First-principles data

ordered Hf0.5Zr0.5S2, sheet, biaxial strain ε_∥ = +6% / SevenNet-l3i5 (machine-learned potential) / energy relative to the unstrained structure: 69.73 meV/atom / mean in-plane 2D stress (positive = tensile): 4.212 N/m
silica (SiO2) [Pna2_1], +1.6% uniaxial deformation along [001], cell otherwise fixed / DFT-PBEsol / energy relative to the unstrained structure: 0.695 meV/atom / stress along the uniaxial loading direction (positive for tension): 0.978 GPa
Ge2BiSb3Te8 [Pm], +2% equibiaxial strain in (001) / rev-vdW-DF2 / energy relative to the unstrained structure: 5.115 meV/atom / average in-plane normal stress (+ tensile, − compressive): 1.291 GPa
ordered Mg0.5Zn0.5Se [P3m1], +0.75% strain applied along the [0001] axis / PBEsol+D3 / energy relative to the unstrained structure: 0.329 meV/atom / stress along the uniaxial loading direction (positive for tension): 0.563 GPa
matlockite (PbFCl) [P4/nmm], -4.5% uniaxial deformation along [001], cell otherwise fixed / DFT-PBEsol / energy relative to the unstrained structure: 10.46 meV/atom / stress along the uniaxial loading direction (positive for tension): -4.043 GPa
ReMo3S8 [Pmm2], +3% strain applied along the [100] axis / PBE+D3(BJ) / energy relative to the unstrained structure: 7.281 meV/atom / stress along the uniaxial loading direction (positive for tension): 4.231 GPa
Li8HfO6 [R-3], +0.8% biaxial strain in the (0001) plane / AM05 (remark: doubtful: it includes the strain energy of another functional's geometry) / energy relative to the unstrained structure: 0.067 meV/atom
CdHgTe2 [P3m1], +3.6% shear strain between [11-20] and [1-100] / PET-MAD-S 1.6 (machine-learned potential) / energy relative to the unstrained structure: 1.803 meV/atom / shearing stress: 0.430 GPa